DFT results

* amorphous InGaZnO₄ with a low mass density of 5.53 g cm⁻³, O atom (neighbours Zn at 1.95 Å (which has 4 O), Zn at 1.95 Å (5 O), In at 2.04 Å (5 O); 2.46 Å from the defect) at interstitial H (charge -1; as H on metal; nearest metals In at 1.7 Å, Zn at 2.7 Å, In at 2.7 Å, Zn at 3.9 Å and Ga at 3.9 Å): HSE06 on r²SCAN geometries (remark: such values missed their lab check; a learned potential made the glass; usually not the lowest form at this charge; includes a lasting rearrangement of the glass) quadrupole coupling C_Q of ¹⁷O 4.96 MHz, field-gradient asymmetry η 0.70